First-principles data

near-interface H interstitial in nitrided SiO2/4H-SiC on the polar faces, 1.0 Å into the 4H-SiC from interface 1, the Si face, (0001), of 4H-SiC against nitrided SiO2, bonded to 1 C + 1 Si at charge +1, bonded to 2 Si at charge -1; HSE06 (remark: one site in one model; its depth differs with its charge); net spin moment (charge state -1): 0.00 μB; length of the H atom's shortest bond, to Si (charge state -1): 1.737 Å; intrinsic atomic orbital (IAO) charge of the H atom (charge state -1): -0.31 e
V_O with added N near the a-Al2O3/a-InGa3Zn2O8 interface, 0.8 Å into the amorphous InGa3Zn2O8 from interface 2; HSE06 (remark: one site in one model); net spin moment (charge state +2): 1 μB; length of the N atom's shortest bond, to O (charge state +2): 1.386 Å; intrinsic atomic orbital (IAO) charge of the N atom (charge state +2): -0.27 e; largest Hirshfeld spin of one atom, on N (charge state +2): 0.68 μB
extra H atom at an interstitial site near the amorphous Al2O3/amorphous In3GaZn2O8 interface, 5.3 Å into the amorphous In3GaZn2O8 from interface 1, bonded to 1 O at charge +1, bonded to 1 In + 1 Zn at charge -1; HSE06 (remark: one site in one model); net spin moment (charge state -1): 0.00 μB; length of the H atom's shortest bond, to Zn (charge state -1): 1.743 Å; intrinsic atomic orbital (IAO) charge of the H atom (charge state -1): -0.38 e
a Si dangling bond (backed by two Si and one Ge) near the interface of SiO2 on Si0.75Ge0.25(110) strained to Si, 0.9 Å into the Si0.75Ge0.25 from interface 2; HSE06 (remark: one site in one model); net spin moment (charge state -1): 0.00 μB; length of the Si atom's shortest bond, to Si (charge state -1): 2.33 Å; intrinsic atomic orbital (IAO) charge of the Si atom (charge state -1): -0.35 e
O vacancy with 2 N in place of 2 O beside it near the interface of amorphous Al2O3 on amorphous InGaZnO4, 0.7 Å into the amorphous InGaZnO4 from interface 2; HSE06 (remark: one site in one model; the defect moves or rebonds away from this site); net spin moment (charge state -2): 0.00 μB
Si dangling bond (backed by three O) with added H near the interface of SiO2 on Si(001) (model 2), 2.6 Å into the amorphous SiO2 from interface 1; HSE06 (remark: one site in one model); net spin moment (charge state 0): 0.00 μB
O on N's site beside a vacancy of N in free-standing monolayer h-BN; HSE06 (remark: such sites, shapes and spins missed their lab check); net spin moment (charge 0): 0.0 μB; distance from the O atom to its nearest neighbour, B (charge 0): 1.36 Å; Bader charge of the O atom (charge 0): -1.63 e; net spin moment (charge -1): 1 μB; distance from the O atom to its nearest neighbour, B (charge -1): 1.37 Å; Bader charge of the O atom (charge -1): -1.63 e
a vacancy of Se beside a vacancy of Se across the layer in free-standing monolayer 1T-HfSe2; HSE06 (remark: the spin is unsure; a carrier spreads over the cell; such sites, shapes and spins missed their lab check); net spin moment (charge +1): 1 μB; net spin moment (charge 0): 4 μB
V_O with added N near the a-SiO2/a-InGaZnO4 interface, 0.3 Å into the amorphous SiO2 from interface 1; HSE06 (remark: one site in one model; the passivant doesn't stay bonded at the defect; its depth differs with its charge); net spin moment (charge state +4): 1 μB; length of the N atom's shortest bond, to O (charge state +4): 1.139 Å; intrinsic atomic orbital (IAO) charge of the N atom (charge state +4): 0.14 e; largest Hirshfeld spin of one atom, on N (charge state +4): 0.51 μB
an O vacancy with 2 N in place of 2 O beside it near the interface of amorphous HfO2 on amorphous InGaZn4O7, 0.6 Å into the amorphous InGaZn4O7 from interface 1; HSE06 (remark: one site in one model); net spin moment (charge state -2): 0.00 μB
Ti on W's site beside O on Se's site in free-standing monolayer 2H-WSe2; HSE06 (remark: the spin is unsure; may be a broken-symmetry spin state; such sites, shapes and spins missed their lab check); net spin moment (charge 0): 0.0 μB
Ge dangling bond back-bonded to three O atoms near the GeO2/Ge(001) interface, 3.6 Å into the amorphous GeO2 from interface 2; HSE06 (remark: one site in one model); net spin moment (charge state +1): 0.00 μB; length of the Ge atom's shortest bond, to O (charge state +1): 1.705 Å; intrinsic atomic orbital (IAO) charge of the Ge atom (charge state +1): 1.67 e
interstitial vanadium inside the layer in free-standing monolayer 2H-MoSe2; HSE06 (remark: such sites, shapes and spins missed their lab check); net spin moment (charge -1): 2 μB; distance from the V atom to its nearest neighbour, Mo (charge -1): 2.34 Å; Bader charge of the V atom (charge -1): 1.06 e
vacancy of Mo in free-standing monolayer MoS2 (2H) under 2% biaxial compression; HSE06 (remark: such sites, shapes and spins missed their lab check); net spin moment (charge 0): 0.0 μB; net spin moment (charge -1): 1 μB; net spin moment (charge -2): 2 μB
interstitial H near the interface of pseudomorphic Si on Si0.75Ge0.25(001), 8.2 Å into the Si0.75Ge0.25 from interface 1, bonded to 2 Si at charge +1, bonded to 1 Si at charge -1; HSE06 (remark: one site in one model); net spin moment (charge state +1): 0.00 μB; length of the H atom's shortest bond, to Si (charge state +1): 1.597 Å; intrinsic atomic orbital (IAO) charge of the H atom (charge state +1): -0.14 e
Sn on Zn's site with added H near the interface of amorphous Al2O3 on amorphous InGaZn4O7, 2.3 Å into the amorphous InGaZn4O7 from interface 1; HSE06 (remark: one site in one model); net spin moment (charge state +2): 1 μB; largest Hirshfeld spin of one atom, on Sn (charge state +2): 0.32 μB
interstitial H near the SiO2/Si0.5Ge0.5(001) interface, with the Si0.5Ge0.5 strained to Si, 5.6 Å into the amorphous SiO2 from interface 1, bonded to 1 O at charge +1, bonded to 1 Si at charge -1; HSE06 (remark: one site in one model); net spin moment (charge state 0): 1 μB; intrinsic atomic orbital (IAO) charge of the H atom (charge state 0): 0.01 e; largest Hirshfeld spin of one atom, on H (charge state 0): 0.75 μB
In on Si's site with added H near the interface of HfO2/SiO2 on Si0.75Ge0.25(001) strained to Si, 3.0 Å into the Si0.75Ge0.25 from interface 1, the upper (001) face of Si0.75Ge0.25 against SiO2; HSE06 (remark: one site in one model); net spin moment (charge state 0): 0.00 μB
interstitial H near the interface of monoclinic HfO2(001) on amorphous SiO2, 0.6 Å into the monoclinic HfO2 from interface 2, bonded to 1 O at charge +2, bonded to 1 Hf + 1 Si at charge -1; HSE06 (remark: one site in one model; the H stays a proton, with its electrons on the stack's own atoms); net spin moment (charge state 0): 1 μB; length of the H atom's shortest bond, to O (charge state 0): 0.980 Å; intrinsic atomic orbital (IAO) charge of the H atom (charge state 0): 0.36 e; largest Hirshfeld spin of one atom, on Si (charge state 0): 0.61 μB
silicon vacancy close to the Si(001)/HfO2 interface, 8.5 Å into the Si from interface 1, the upper (001) face of Si against HfO2, at a site bonded to 4 Si; HSE06 (remark: one site in one model); net spin moment (charge state 0): 0.00 μB; shortest distance across the vacancy, Si-Si (charge state 0): 2.98 Å
interstitial O near the interface of amorphous HfO2 on amorphous In3GaZn2O8, 1.0 Å into the amorphous HfO2 from interface 1, bonded to 1 In + 2 O at charge +2, bonded to 1 Hf + 1 In + 1 Zn at charge -2; HSE06 (remark: one site in one model); net spin moment (charge state +1): 1 μB; length of the O atom's shortest bond, to O (charge state +1): 1.3 Å; intrinsic atomic orbital (IAO) charge of the O atom (charge state +1): -0.27 e; largest Hirshfeld spin of one atom, on O (charge state +1): 0.54 μB
Zr_W–V_S complex in free-standing monolayer 2H-WS2; HSE06 (remark: the spin is unsure; such sites, shapes and spins missed their lab check); net spin moment (charge +1): 3 μB; net spin moment (charge 0): 2 μB
missing O atom with 2 F atoms added, near the boundary of amorphous HfO2 on amorphous In2O3, 2.0 Å into the amorphous HfO2 from interface 1; HSE06 (remark: one site in one model); net spin moment (charge state 0): 0.00 μB
Si dangling bond (backed by two Si and one O) with added H near the interface of HfO2/SiO2 on Si(001), 0.5 Å into the Si from interface 4, the lower (001) face of Si against SiO2; HSE06 (remark: one site in one model); net spin moment (charge state 0): 0.00 μB
vacant O site near the interface of SiO2 on Si3N4, 0.2 Å into the amorphous Si3N4 from interface 1, at a site bonded to 2 Si; HSE06 (remark: one site in one model; the defect moves or rebonds away from this site); net spin moment (charge state +1): 1 μB; shortest distance across the vacancy, Si-Si (charge state +1): 4.82 Å; largest Hirshfeld spin of one atom, on Si (charge state +1): 0.63 μB
interstitial Co inside the layer in free-standing monolayer 2H-MoTe2; HSE06 (remark: such sites, shapes and spins missed their lab check); net spin moment (charge +2): 3 μB; distance from the Co atom to its nearest neighbour, Mo (charge +2): 2.39 Å; Bader charge of the Co atom (charge +2): 0.05 e; net spin moment (charge +1): 2 μB; distance from the Co atom to its nearest neighbour, Mo (charge +1): 2.36 Å; Bader charge of the Co atom (charge +1): 0.07 e
single nitrogen vacancy near the interface of fully strained Al0.25Ga0.75N on (0001)-oriented GaN, 1.0 Å into the Al0.25Ga0.75N from interface 1, the Ga face, (0001), of GaN against Al0.25Ga0.75N, at a site bonded to 4 Ga; HSE06 (remark: one site in one model); net spin moment (charge state +2): 1 μB; shortest distance across the vacancy, Ga-Ga (charge state +2): 3.51 Å; largest Hirshfeld spin of one atom, on Ga (charge state +2): 0.14 μB
vacant N site near the boundary between SiO2 and GaN(1-100), 4.4 Å into the GaN from interface 2, at a site bonded to 4 Ga; HSE06 (remark: one site in one model); net spin moment (charge state +2): 1 μB; shortest distance across the vacancy, Ga-Ga (charge state +2): 3.48 Å; largest Hirshfeld spin of one atom, on Ga (charge state +2): 0.16 μB
N dangling bond (backed by three Ga) with added H near the interface of Al2SiO5 on GaN(0001), 1.2 Å into the GaN from interface 2, the N face, (000-1), of GaN against Al2SiO5; HSE06 (remark: one site in one model); net spin moment (charge state 0): 0.00 μB
As dangling bond (backed by one Al, one Ga and one In) with added Cl near the interface of Al2O3 on As-terminated In0.5Ga0.5As(001), 0.8 Å into the In0.5Ga0.5As from interface 2, the lower As-terminated (001) face of In0.5Ga0.5As against Al2O3; HSE06 (remark: one site in one model; the passivant doesn't stay bonded at the defect; the defect moves or rebonds away from this site); net spin moment (charge state -2): 0.00 μB; length of the Cl atom's shortest bond, to Al (charge state -2): 2.376 Å; intrinsic atomic orbital (IAO) charge of the Cl atom (charge state -2): -0.25 e